Calculated properties

r2SCAN+U gives Cu2NbO11Ta3 (P21, No. 4) a 4-phonon to total scattering rate ratio τ_4ph⁻¹/τ_tot⁻¹ for heat-carrying modes (phonon BTE, r2SCAN+U, 300 K) of 12.9 %.